DFT results

scheelite-type CaWO$_{4}$ (+2% [001] uniaxial strain, lateral dimensions fixed) was studied in GGA-PBEsol, where its static dielectric constant equals 11.5. Experimentally, unstrained CaWO4 (I41/a) has a static permittivity of 10 (ceramic, microwave frequency, sintered 1150 C). Within r²SCAN, YNbO4 (P2/c) (at 7.5 GPa) is found to have a static dielectric constant of 15.9. Within GGA-PBEsol, rhombohedral ScZn$_{3}$GaO$_{6}$ (R3m) is found to have a static dielectric constant of 13.3. monoclinic ordered GaTa$_{0.5}$Nb$_{0.5}$O$_{4}$ (P2) was studied in GGA-PBEsol, where its static dielectric constant equals 24.4.